Calculated properties

Compound & Space group & Functional & Remark & Excess enthalpy over a mechanical mixture of I41/amd Zn2NF and I41/amd Zn2NH [meV atom⁻¹] \\
\hline
Zn8N4H3F & No. 21 & PBEsol & doubtful: it relaxed to a cell whose proportions differ from the given one's by over 8% & -8.757 \\